We ran r²SCAN+rVV10 on Zn at the Al position (Zn_Al) (site 1 of 5) in intermetallic Sr2AuAl7 (P4mm) (1 in 28) and found that its DOS within ~0.4 eV of E_F is 0.285 states/eV per atom. We ran SevenNet-l3i5 (machine-learned potential) on neutral antisite Pd on the Co sublattice (Pd_Co) in cobalt palladium nickel silicide (CoPdNiSi6) (P3m1) (36-atom cell, from the pure elements) and found that its E_f is 1.29 eV. We ran MACE-MPA-0 (machine-learned potential) on Pb substituting for Sn in Fe2CoSn (F-43m) (1 in 8) and found that its energy of substitution is 1.41 eV. We ran r2SCAN on a (10-10) thin film of molybdenum gallium carbide (Mo2GaC) (about 8 Å thick, with Al for the outermost Ga) and found that its DOS within ~0.2 eV of E_F is 0.733 states/eV per atom. When the (010) surface of Cs2SrZn2Se4 (C2/m) (4.2 Å film) is calculated with HSE06, the ionization potential (IP) is 4.88 eV. We ran PBEsol on intermetallic La6RuPt2Pd (R3) and found that its DOS within ~0.4 eV of E_F is 0.820 states/eV per atom. When the (100) surface of lead tin telluride (Pb4SnTe5) (Immm) (6.8 Å film) is calculated with HSE06 (remark: doubtful: the gap is so narrow that the bands may be crossed or inverted), the calculated bandgap energy is 0.08 eV. When Pb0.8Sn0.2Te (alloy, Fm-3m) is measured, the band gap is 0.21 eV (300 K, p-type, near-surface region, from extrapolation of capacitance curve, electrolyte capacitance-voltage). When Li at the Cu position (Li_Cu) in Cu2 La1 O4 Sb2 Se2 (I4/mmm) (1 in 8) is calculated with r²SCAN+rVV10, the DOS within ~0.4 eV of E_F is 0.261 states/eV per atom. We ran HISS+SOC on the (100) surface of As1 Ga3 P2 (C2/m) (11.8 Å film) and found that its conduction band minimum below the vacuum level is 3.78 eV. When the neutral O vacancy (V_O) (site 1 of 3) in Bi1 I1 O3 Te1 (P21/c) (24-atom cell) is calculated with HSE06+D3, the calculated largest spacing between adjacent energy levels near the Fermi level is 2.575 eV and the calculated energy separation between the highest filled and lowest empty states is 2.575 eV. We ran r²SCAN+D3(BJ) on intermetallic Sr2ZnAl3 (Cm) and found that its calculated bandgap energy is 0.00 eV. We ran LDA on the (110) surface of intermetallic Fe4PtNi (Pmmm) (4.2 Å film) (remark: doubtful) and found that its spin polarization near the Fermi level is -75.00 %. We ran SCAN+rVV10 on neutral antisite P on the C sublattice (P_C) (next to 3 Ti and 3 V) in C2 P2 Ti3 V1 (P3m1) (32-atom cell, from the pure elements) (remark: doubtful: it includes the strain energy of another functional's geometry) and found that its E_f is 0.29 eV. We ran MS-B86bl on calcium gallium oxide (CaGa4O7) (C2/c) (remark: doubtful: it includes the strain energy of another functional's geometry) and found that its formation enthalpy is -2.00 eV atom⁻¹. When the (010) surface of barium selenide (Ba2Se3) (P-1) (4.9 Å film) is calculated with r2SCAN, the surface energy γ is 0.51 J/m^2. When K2Te5 (C2/m) is calculated with HSE06, the calculated largest spacing between adjacent energy levels near the Fermi level is 0.810 eV and the calculated energy separation between the highest filled and lowest empty states is 0.810 eV. When Ba2 Ir2 O3 S1 (Pm) is calculated with HISS, the calculated bandgap energy is 0.00 eV. We ran r2SCAN on the (010) surface of AuGaS2 (Cc) (12.6 Å film) and found that its calculated direct band gap is 1.999 eV. We ran MS-B86bl on manganese cobalt selenide (MnCo2Se6) (C2/m) (remark: doubtful: it includes the strain energy of another functional's geometry) and found that its formation enthalpy is -0.33 eV atom⁻¹. When C1 Ge4 Si4 Sn1 (P1) is calculated with PBE0, the mean atomic volume is 19.9 Å³/atom. We ran r²SCAN+D3(BJ) on a neutral Hf interstitial (Hf_i) in Hf1 S2 Se2 V1 (Cm) (36-atom cell) and found that its DOS within ~0.4 eV of E_F is 0.326 states/eV per atom, its spin polarization near the Fermi level is 88.98 %, its total spin moment per cell is 10.01 Bohr magnetons and its largest on-site spin moment is 1.733 Bohr magnetons. When indium gallium phosphide (In5GaP6) (C2) is calculated with HSE06, the closest atom–atom distance is 2.390 Å. When Ge at the N position (Ge_N) in C1 Cd1 N2 (R-3m) (12.5% Ge) is calculated with HSE06 (remark: doubtful: the cells may be in different spin or electronic states, so their differences needn't come from the stated change), the calculated largest spacing between adjacent energy levels near the Fermi level is 1.433 eV and the calculated energy separation between the highest filled and lowest empty states is 0.000 eV. We ran optPBE-vdW on In3 N2 P1 (P3m1) and found that its DOS within ~0.4 eV of E_F is 0.079 states/eV per atom.